compound, space group, functional, energy relative to the P1 structure [meV/atom]
fluorite-type SiO2, Fm-3m, DFT-PBEsol, 1053